DFT results

Cu2ZnSiS4 (Pmn21) by PBEsol → E_form -0.59 eV atom⁻¹
Pt2Si (I4/mmm) by HSEsol → E_form -0.86 eV atom⁻¹ [experiment: formation enthalpy -213 kJ/mol (298 K)]
reedmergnerite (NaSi3BO8) by RPBE → E_form -2.48 eV atom⁻¹
Fe2P-type Pt2Ge (P-62m) by revPBE → E_form -0.34 eV atom⁻¹